Computed values

compound, symmetry, case, functional, remark, result
hexagonal OsN3O3Br, P6_3mc, -, rVV10, -, C11 20.98 GPa; C12 8.29 GPa; C13 5.49 GPa; C33 30.28 GPa; C44 -0.48 GPa
trigonal RbLiHfF6, P312, -, r2SCANh, -, mean atomic volume 16.8 Å^3/atom
trigonal Nb4Ta3Mo2, P-3m1, keeping the Nb4W3Mo2 lattice, MS1, doubtful, average DOS within approximately ±0.2 eV of the Fermi level 0.952 states/eV per atom
monoclinic Ni4AgPdSn8, C2/m, -, LDA, -, average DOS within approximately ±0.4 eV of the Fermi level 0.384 states/eV per atom